Calculated properties

We ran HSE on La3Sb2As (Immm) and found that its computed band gap with spin-orbit coupling is 0.00 eV.
When TiTaCo (Fmmm) is calculated with r²SCAN, the computed band gap with spin-orbit coupling is 0.00 eV.
When Sc2GeTe (R-3m) is calculated with r²SCAN, the computed band gap with spin-orbit coupling is 0.00 eV.
When BaAu4Sn4 (C2/m) is calculated with r²SCAN, the computed band gap with spin-orbit coupling is 0.00 eV.
We ran r²SCAN on InGa2Sn2 (I4/mmm) and found that its computed band gap with spin-orbit coupling is 0.00 eV.
We ran r²SCAN on CaPd9Sb2 (P4/mmm) and found that its computed band gap with spin-orbit coupling is 0.00 eV.
We ran HSE on In7AlP8 (F-43m) and found that its computed band gap with spin-orbit coupling is 1.67 eV.
We ran r²SCAN on Sr2SnGe2 (P4/mbm) and found that its computed band gap with spin-orbit coupling is 0.00 eV.
When Ta5W6Mo (Immm) is calculated with r²SCAN, the computed band gap with spin-orbit coupling is 0.00 eV.
When Sr2Sc2Sb2S (I4/mmm) is calculated with r2SCAN+rVV10, the computed band gap with spin-orbit coupling is 0.00 eV.
We ran r2SCAN+rVV10 on Na3Tl4AgI8 (R-3m) and found that its computed band gap with spin-orbit coupling is 2.23 eV.
We ran r²SCAN on Mn4Sb3 (C2/m) and found that its computed band gap with spin-orbit coupling is 0.00 eV.